DFT results

Formula	System	Functional	Remark	Result
Si(100)-(2×1), with one OH and one H on each dimer, and every OH on the same side of the row	C atom (in C6H10; bonded to 2 C, and to Si of the surface; one of 2 alike) of reacted 3-hexyne (inserted into a surface Si-Si bond), coverage 0.85 per nm²	r²SCAN ΔSCF on r²SCAN+rVV10 geometries	not checked against measurements; other products may be lower	core-level C 1s binding-energy shift (relative to C bonded to 2 C in gaseous hexyne) -1.64 eV; initial-state part of the C 1s shift (relative to C bonded to 2 C in gaseous hexyne) 0.93 eV; final-state (screening) part of the C 1s shift (relative to C bonded to 2 C in gaseous hexyne) -2.57 eV
amorphous SiO2 with 4.1 OH per nm²	C atom (in C4H10Al; bonded to 2 H, C and Al; one of 2 alike) of reacted AlEt3 (split into C4H10Al (on O) and C2H5 (on Si)), coverage 0.69 per nm²	HSE06 ΔSCF on r²SCAN+rVV10 geometries	not checked against measurements; one small patch, and a learned potential made the glass; the surface is metastable, as it has a lower form; other products may be lower	core-level C 1s binding-energy shift (relative to C bonded to 2 H, C and Al in gaseous AlEt3) -0.07 eV
bare C54-phase TiSi2(001)	C atom (bonded to H and 2 C, and to Ti of the surface; one of 4 alike) of intact adsorbed CoCp2, coverage 0.64 per nm²	r²SCAN ΔSCF on r²SCAN+rVV10 geometries	not checked against measurements; the thin slab distorts; the surface is metastable, as it has a lower form; partly dissociated, with a bond stretched by over 18%	core-level C 1s binding-energy shift (relative to C bonded to 4 H in gaseous CH4, after adding the adsorbate-free surface's work function) -2.71 eV; initial-state part of the C 1s shift (relative to C bonded to 4 H in gaseous CH4, after adding the adsorbate-free surface's work function) 1.29 eV; final-state (screening) part of the C 1s shift (relative to C bonded to 4 H in gaseous CH4, after adding the adsorbate-free surface's work function) -4.00 eV
bare W(110)	C atom (in C2H5; bonded to 3 H and C, and to W of the surface) of reacted GaEt3 (split into C4H10Ga (on W) and C2H5 (on W)), coverage 0.88 per nm²	r²SCAN ΔSCF on r²SCAN+rVV10 geometries	not checked against measurements; other products may be lower	core-level C 1s binding-energy shift (relative to C bonded to 3 H and C in gaseous GaEt3, after adding the adsorbate-free surface's work function) -0.11 eV; initial-state part of the C 1s shift (relative to C bonded to 3 H and C in gaseous GaEt3, after adding the adsorbate-free surface's work function) 2.75 eV; final-state (screening) part of the C 1s shift (relative to C bonded to 3 H and C in gaseous GaEt3, after adding the adsorbate-free surface's work function) -2.86 eV
hydroxylated monoclinic HfO2(001) surface (7.6 bridging OH/nm²)	C atom (in C3H9Si; bonded to 3 H and Si; one of 3 alike) of reacted SiMe3Cl (split into C3H9Si (on O) and Cl (on Hf)), coverage 0.95 per nm²	PBEsol ΔSCF on r²SCAN+rVV10 geometries	not checked against measurements; other products may be lower	core-level C 1s binding-energy shift (relative to C bonded to 3 H and Si in gaseous SiMe3Cl) -1.33 eV
Ru(0001), with a quarter layer of O in hcp hollows (2×2)	C atom (bonded to 2 H, C and S) of intact adsorbed BuSH, coverage 0.99 per nm²	PBEsol ΔSCF on r²SCAN+rVV10 geometries	not checked against measurements	core-level C 1s binding-energy shift (relative to C bonded to 2 H, C and S in gaseous BuSH, after adding the adsorbate-free surface's work function) -1.15 eV
clean α-Al2O3(0001) surface	C atom (bonded to 3 H and C; 2.9 Å above the adsorbate-free surface's top heavy atom) of intact adsorbed AlEt3, coverage 0.73 per nm²	HSE06 ΔSCF on r²SCAN+rVV10 geometries	not checked against measurements; at best metastable, as a reacted form is lower	core-level C 1s binding-energy shift (relative to C bonded to 3 H and C in gaseous AlEt3) -0.65 eV
bare NiSi (010) substrate (Pnma axes, b < a, c)	C atom (bonded to 3 H and Al, and to Ni of the surface) of intact adsorbed AlMe2Cl, coverage 0.89 per nm²	r²SCAN ΔSCF on r²SCAN+rVV10 geometries	not checked against measurements; the thin slab distorts; the surface is metastable, as it has a lower form; at best metastable, as a reacted form is lower	core-level C 1s binding-energy shift (relative to C bonded to 3 H and Al in gaseous AlMe2Cl, after adding the adsorbate-free surface's work function) -1.60 eV; initial-state part of the C 1s shift (relative to C bonded to 3 H and Al in gaseous AlMe2Cl, after adding the adsorbate-free surface's work function) 0.94 eV; final-state (screening) part of the C 1s shift (relative to C bonded to 3 H and Al in gaseous AlMe2Cl, after adding the adsorbate-free surface's work function) -2.54 eV
pristine RuAl(110)	C atom (bonded to 2 H, N and C) of intact adsorbed HNEtMe, coverage 1.00 per nm²	PBEsol ΔSCF on r²SCAN+rVV10 geometries	not checked against measurements	core-level C 1s binding-energy shift (relative to C bonded to 2 H, N and C in gaseous HNEtMe, after adding the adsorbate-free surface's work function) -0.41 eV
bare Mo(110)	C atom (bonded to 2 F and C, and to 2 Mo of the surface) of intact adsorbed hexafluorobutadiene, coverage 0.89 per nm²	RPBE ΔSCF on r²SCAN+rVV10 geometries	not checked against measurements; at best metastable, as a reacted form is lower	core-level C 1s binding-energy shift (relative to C bonded to 2 F and C in gaseous C4F6, after adding the adsorbate-free surface's work function) -3.55 eV
Ir(111), with a quarter layer of O in fcc hollows (2×2)	C atom (in C6H15O3Si; bonded to 2 H, O and C; C-O 1.45 Å, C-C 1.51 Å) of reacted Si(OEt)4 (split into C6H15O3Si (on Ir and O) and C2H5O (on Ir)), coverage 0.98 per nm²	PBEsol ΔSCF on r²SCAN+rVV10 geometries	not checked against measurements; other products may be lower	core-level C 1s binding-energy shift (relative to C bonded to 2 H, O and C in gaseous Si(OEt)4, after adding the adsorbate-free surface's work function) -0.51 eV
Si3N4(0001) (β phase, NH2: 6.0 nm⁻², NH: 6.0 nm⁻²)	C atom (bonded to 3 F and C; C-F 1.32 to 1.36 Å, C-C 1.55 Å) of intact adsorbed hexafluoroacetylacetone (enol), coverage 0.67 per nm²	HSE06 ΔSCF on r²SCAN+rVV10 geometries	not checked against measurements; at best metastable, as a reacted form is lower; less sure, as electrons probably drifted into a level that the hole pulls down	core-level C 1s binding-energy shift (relative to C bonded to 3 F and C in gaseous Hhfac, 1.34, 1.34, 1.34 and 1.52 Å from its heavy neighbours) -3.21 eV
adsorbate-free β-Ga2O3(010)	C atom (in C5HF6O2; bonded to 3 F and C; C-F 1.31 to 1.42 Å, C-C 1.57 Å) of reacted hexafluoroacetylacetone (enol) (split into C5HF6O2 (on Ga and O) and H (on O)), coverage 0.73 per nm²	PBEsol ΔSCF on r²SCAN+rVV10 geometries	not checked against measurements; the surface is metastable, as it has a lower form; other products may be lower; less sure, as electrons probably drifted into a level that the hole pulls down	core-level C 1s binding-energy shift (relative to C bonded to 3 F and C in gaseous Hhfac, 1.34, 1.34, 1.34 and 1.52 Å from its heavy neighbours) -1.03 eV